Computed values

Crystal, Symmetry, System, Functional, Remark, Result
monoclinic HfO2, -, "N_O, O site in a shell of 3 Hf, mean radius 2.08 Å, charge states +1 and 0 with net moments of 0 μB and 1 μB respectively", r2SCAN, one charge is never the lowest (negative U); a lower electronic state was found; from an extrapolated curve; such values missed their lab check, energy released on relaxing charge state 0 from the equilibrium geometry of charge state +1 to its own 4.10 eV
β-Si3N4, P63/m, "Re on Si's site, net spin 0 μB at charge -1 and 1 μB at charge -2, in a metastable form at charge -1", HISS, one charge is never the lowest (negative U); such values missed their lab check, "energy released on relaxing charge state -1 from the equilibrium geometry of charge state -2 to its own 0.93 eV; S (q = -1, from the q = -2 geometry) 22; ħΩ (charge -1, -1/-2 configuration coordinate) 35 meV; energy released on relaxing charge state -2 from the equilibrium geometry of charge state -1 to its own 0.88 eV; S (q = -2, from the q = -1 geometry) 22; ħΩ (charge -2, -1/-2 configuration coordinate) 33 meV"